Computed values

Task: estimate the WC result for TiMoSi3C5 [P3m1].
Answer: D(E) averaged from about 0.2 eV below to about 0.2 eV above EF 0.300 states/eV per atom

Q: What does HSE12s give for Zr5TiSn2 [I4/mmm, no. 139]?
A: The D(E) averaged from about 0.2 eV below to about 0.2 eV above EF is 0.854 states/eV per atom.

Task: estimate the WC result for LaIrSb [P6_3/mmc, no. 194].
Answer: D(E) averaged from about 0.2 eV below to about 0.2 eV above EF 1.005 states/eV per atom

Task: estimate the HISS+SOC result for TiPdAl [P-62m, no. 189].
Answer: D(E) averaged from about 0.2 eV below to about 0.2 eV above EF 0.425 states/eV per atom